According to r²SCAN, a neutral antimony self-interstitial in monoclinic indium gallium antimonide In2GaSb3 (Cm) (30 atoms per supercell) has a maximum change in position of a host atom of 1.532 angstrom.